First-principles data

When a pair made of a vacancy on the oxygen sublattice and chlorine incorporated on the oxygen sublattice in baddeleyite (ZrO2) (charge +2, spin 1/2, on the O site with 3 Zr at a mean 2.09 Å and the O site with 3 Zr at a mean 2.09 Å, about C1 symmetry, nucleus: Zr with 6 O at 2.05 to 2.27 Å, with the most spin) is calculated with DD-PBE0 on HSE06 geometries (remark: hardly checked against measurements for such a metal; much of the isotropic part may be the PAW potential's error; the isotropic part is numerically unsure by about 3 MHz; the orbital term is left out, and may be large; the isotropic part lacks core polarization), the isotropic ⁹¹Zr hyperfine coupling a is -26.0 MHz.